Calculated properties

tetragonal Mg3Ag12Al (P4/mmm, no. 123), neutral magnesium on the silver site (site 4 of 5), 32-atom host supercell, chemical potentials taken from the elemental phases
functional: DFT-HSE06
remark: doubtful: it includes the strain energy of another functional's geometry
formation energy: 0.0 eV

Zr2S3 (P-31c), neutral Zr vacancy (site 3 of 3), 40-atom cell, Zr-rich
functional: DFT-r2SCAN
formation energy: 3.0 eV

monoclinic PdAu3Cu3Sn5 (Cm, no. 8), neutral vacant copper site (next to 1 Au, 1 Cu, 1 Pd and 5 Sn), 36-atom host supercell, chemical potentials taken from the elemental phases
functional: DFT (LDA)
remark: doubtful: it includes the strain energy of another functional's geometry
formation energy: 0.4 eV

CaYAgIn (F-43m), neutral Ag vacancy, 32-atom cell, from the pure elements
functional: SCAN+rVV10
remark: doubtful: it includes the strain energy of another functional's geometry
formation energy: 1.2 eV

trigonal YTlGeBr6 (P312, no. 149), neutral vacant bromine site, 27-atom host supercell, chemical potentials taken from the elemental phases
functional: DFT-PBEsol
formation energy: 3.2 eV

MgCd2SeTe2 (Cm), neutral Mg-on-Cd antisite (site 3 of 4), 36-atom cell, from the pure elements
functional: PET-MAD-S 1.6 (machine-learned potential)
formation energy: -1.2 eV

rhombohedral CaMgSc4O8 (R3m, no. 160), neutral vacant oxygen site (next to 4 Sc), 28-atom host supercell, chemical potentials taken from the elemental phases
functional: r²SCAN+D3(BJ)
formation energy: 7.3 eV

tetragonal Y2NiZn7 (P-4m2, no. 115), neutral nickel on the zinc site (site 1 of 5), 30-atom host supercell, chemical potentials taken from the elemental phases
functional: DFT (LDA)
remark: doubtful: it includes the strain energy of another functional's geometry
formation energy: 0.3 eV